- water interstitial (H2O or 2 OH) in a-InGaZnO4 (low density, 4.75 g cm⁻³), at a site beside a void where it rests at charge 0 as two hydroxyls, with O bonded to Zn at 2.01 Å, In at 2.29 Å, In at 2.30 Å, and O bonded to Ga at 1.91 Å, In at 2.35 Å: HSE (remark: a learned potential made the glass; not checked against measurements, and a related check on crystals missed; one site in one model) reaction energy for dissociation of the molecule into two hydroxyls -0.62 eV